Within r2SCAN+rVV10//rev-vdW-DF2, CH$_{2}$C(O)CHCO* + O* → CHC(O)CHCO* + OH* on Co(0001) (remark: not checked against measurements) is found to have a reaction energy (each species adsorbed separately) of 0.68 eV.
The reaction [C2F3O2]* + Ru(tmm)(CO)3 → [C2F3O2]Ru(tmm)(CO)2* + CO (Ru(tmm)(CO)3 = tricarbonyl(trimethylenemethane)ruthenium) at a full inhibitor layer of CF3COOH (bound by CF3COOH + OH* → C2O2F3* + H2O; 3.4 per nm²) on amorphous SiO2 with 4.1 OH per nm² (1.45 nm² cell, gas at 10 Pa) was studied in transition-state theory on ωB97M-V//r2SCAN+rVV10 (remark: not checked against measurements; an unconfirmed saddle; one patch of a glass that a learned potential made; the slab has a lower form; with estimated vibrations), where its Arrhenius activation energy of the reaction from the adsorbed state (250 °C) equals 1.73 eV, its log10 of the rate constant of the reaction from the adsorbed state in s⁻¹ (250 °C) equals -4.8, its log10 of the reverse rate constant in s⁻¹ (250 °C) equals 7.1 and its log10 of the reaction probability per collision (250 °C) equals -17.4.
The V$_\text{Zr}$ defect in hexagonal intermetallic Zr$_{4}$Al$_{3}$ [P6/mmm] (2-fold site with point symmetry -6m2) was studied in RPBE + dilute-defect thermodynamics with r2SCAN vibrations (remark: the same calculation in r2SCAN missed its lab check on diffusion in compounds), where its log10 of the equilibrium concentration per lattice site at 400 °C (stoichiometric crystal) equals -25.2, its log10 of the equilibrium concentration per lattice site at 400 °C (0.2 at.% excess Al) equals -22.3 and its log10 of the equilibrium concentration per lattice site at 400 °C (0.2 at.% excess Zr) equals -28.2.
Within DFT (r2SCAN), the (H$_\text{i}$ + H$_\text{i}$) complex in sinoite (Si$_{2}$N$_{2}$O) (lowest-energy structure taken separately for each charge) (remark: not checked against measurements) is found to have a lowest principal value of the elastic dipole (positive if it expands the crystal) (charge 0) of 3.9 eV, a middle principal value of the elastic dipole (positive if it expands the crystal) (charge 0) of 4.1 eV and a highest principal value of the elastic dipole (positive if it expands the crystal) (charge 0) of 6.8 eV.
Within DFT (LDA), a 5-layer WSe$_{2}$ slab with the stacking sequence AbA-BaB-AcA-CbC-BcB (stacking written from the bottom layer up, anion sites capitalized) (remark: not checked against measurements) is found to have a valence band maximum relative to the vacuum above of -5.110 eV and a conduction band minimum relative to the vacuum above of -4.185 eV.
The Cr$_\text{Al}$ defect in monoclinic yttrium aluminum nitride (YAl$_{3}$N$_{4}$) [Cm] (ordered alloy, Wyckoff position 2a, coordinated by 4 N at an average distance of 1.95 Å) was studied in hybrid DFT (HSE06) (remark: a further charge may be stable; this method missed its lab check), where its highest stable charge equals 3 e and its lowest stable charge equals -1 e.
Within PBE0-D3(BJ)//ωB97X-D3(BJ), the gas-phase ion-pair formation e⁻ + PhCF3 → C7H5F2⁺ (SMILES F[C](F)c1ccccc1) + F⁻ + e⁻ (parent molecule: trifluoromethylbenzene) (remark: not checked against measurements) is found to have a thermochemical threshold energy at 0 K of 8.58 eV.
Within DFT (r2SCAN), the (B$_\text{C}$ + V$_\text{C}$) complex in 4H-SiC [P6$_{3}$mc] (lowest-energy state along the hop path) (remark: a rival form or path lies close; not checked against measurements) is found to have a lowest principal value of the elastic dipole (positive if it expands the crystal) (charge -1, Fermi level at the valence band top) of -9.6 eV, a middle principal value of the elastic dipole (positive if it expands the crystal) (charge -1, Fermi level at the valence band top) of 0.4 eV and a highest principal value of the elastic dipole (positive if it expands the crystal) (charge -1, Fermi level at the valence band top) of 21.5 eV.